Computed values

supported Ag_6 cluster on a single layer of MoS2, lowest-energy isomer identified, without surface reaction | rev-vdW-DF2 (remark: the same calculation in r2SCAN+rVV10 missed its lab check) | binding energy per atom against isolated adatoms (positive if bound): 1.04 eV | energy to detach one atom as an isolated adatom: 1.79 eV | energy per atom relative to the bulk metal: 1.02 eV | binding energy per atom against free atoms (positive if bound): 1.75 eV | energy to split into adsorbed clusters of 4 and 2 atoms: 1.92 eV | energy to split into adsorbed clusters of 3 and 3 atoms: 2.11 eV
6-atom W nanocluster on β-Si3N4(10-10) whose surface holds 4.5 NH2 and 4.5 NH per nm², lowest-energy isomer identified, without surface reaction | r²SCAN+rVV10 (remark: this method missed its lab check; may include a change of the surface itself; rests on an intact structure that is metastable against reacting with the surface) | binding energy per atom against isolated adatoms (positive if bound): 4.02 eV | energy to detach one atom as an isolated adatom: 5.12 eV
Co6/Cu(111), lowest-energy isomer identified, without surface reaction | RPBE (remark: the same calculation in r2SCAN+rVV10 missed its lab check) | binding energy per atom against isolated adatoms (positive if bound): 0.78 eV | energy to detach one atom as an isolated adatom: 1.00 eV | energy per atom relative to the bulk metal: 1.17 eV | binding energy per atom against free atoms (positive if bound): 3.18 eV | energy to split into adsorbed clusters of 4 and 2 atoms: 1.54 eV | energy to split into adsorbed clusters of 3 and 3 atoms: 1.61 eV
supported Au_2 cluster on a single layer of WSe2, lowest-energy isomer identified, without surface reaction | r²SCAN+rVV10 (remark: this method missed its lab check) | binding energy per atom against isolated adatoms (positive if bound): 0.99 eV | energy to detach one atom as an isolated adatom: 1.98 eV | energy per atom relative to the bulk metal: 1.88 eV | binding energy per atom against free atoms (positive if bound): 1.94 eV
a 3-atom Ni cluster on bare β-Mo2N(001), lowest form found, unreacted with the surface | r²SCAN+rVV10 (remark: this method missed its lab check; rests on an intact structure that is metastable against reacting with the surface; the slab's magnetism may be an artefact) | binding energy per atom against isolated adatoms (positive if bound): 0.16 eV | energy to detach one atom as an isolated adatom: 0.62 eV | energy per atom relative to the bulk metal: 0.64 eV | binding energy per atom against free atoms (positive if bound): 4.21 eV
W2/Ru(0001), lowest-energy isomer identified, without surface reaction | r²SCAN+rVV10 (remark: this method missed its lab check) | binding energy per atom against isolated adatoms (positive if bound): -0.13 eV | energy to detach one atom as an isolated adatom: -0.25 eV | energy per atom relative to the bulk metal: 1.64 eV | binding energy per atom against free atoms (positive if bound): 6.71 eV
Ta4/Ir(111), lowest-energy isomer identified, without surface reaction | RPBE (remark: the same calculation in r2SCAN+rVV10 missed its lab check; rests on an intact structure that is metastable against reacting with the surface) | binding energy per atom against isolated adatoms (positive if bound): -0.36 eV | energy to detach one atom as an isolated adatom: -0.35 eV | energy per atom relative to the bulk metal: 0.39 eV | binding energy per atom against free atoms (positive if bound): 7.09 eV | energy to split into adsorbed clusters of 2 and 2 atoms: -0.39 eV
a 6-atom Cu cluster on bare NiAl(110), lowest form found, unreacted with the surface | RPBE (remark: the same calculation in r2SCAN+rVV10 missed its lab check) | binding energy per atom against isolated adatoms (positive if bound): 0.18 eV | energy to detach one atom as an isolated adatom: 0.28 eV | energy per atom relative to the bulk metal: 0.28 eV | binding energy per atom against free atoms (positive if bound): 2.76 eV | energy to split into adsorbed clusters of 4 and 2 atoms: 0.51 eV | energy to split into adsorbed clusters of 3 and 3 atoms: 0.53 eV
1T-HfS2-monolayer-supported Ag2 cluster, lowest-energy isomer identified, without surface reaction | DFT-PBEsol (remark: the same calculation in r2SCAN+rVV10 missed its lab check) | binding energy per atom against isolated adatoms (positive if bound): -0.13 eV | energy to detach one atom as an isolated adatom: -0.27 eV | energy per atom relative to the bulk metal: 1.53 eV | binding energy per atom against free atoms (positive if bound): 1.56 eV
Mo 2-atom cluster on the bare (001) face of tetragonal W2N (β-Mo2N-type), lowest-energy isomer identified, without surface reaction | r²SCAN+rVV10 (remark: this method missed its lab check; rests on an intact structure that is metastable against reacting with the surface; the slab's magnetism may be an artefact; the surface is metastable, as it has a lower form) | binding energy per atom against isolated adatoms (positive if bound): 0.23 eV | energy to detach one atom as an isolated adatom: 0.45 eV | energy per atom relative to the bulk metal: 1.59 eV | binding energy per atom against free atoms (positive if bound): 4.40 eV
Rh2/Mo(110), lowest-energy isomer identified, without surface reaction | r²SCAN+rVV10 (remark: this method missed its lab check) | binding energy per atom against isolated adatoms (positive if bound): 0.03 eV | energy to detach one atom as an isolated adatom: 0.06 eV | energy per atom relative to the bulk metal: -0.23 eV | binding energy per atom against free atoms (positive if bound): 6.02 eV
cluster of 6 Ag atoms on TiN(111) where the next N layer is replaced in full by O, lowest-energy isomer identified, without surface reaction | DFT-PBEsol (remark: the same calculation in r2SCAN+rVV10 missed its lab check; an idealized termination) | binding energy per atom against isolated adatoms (positive if bound): 0.82 eV | energy to detach one atom as an isolated adatom: 1.19 eV | energy per atom relative to the bulk metal: 1.16 eV | binding energy per atom against free atoms (positive if bound): 1.93 eV | energy to split into adsorbed clusters of 4 and 2 atoms: 1.83 eV | energy to split into adsorbed clusters of 3 and 3 atoms: 0.86 eV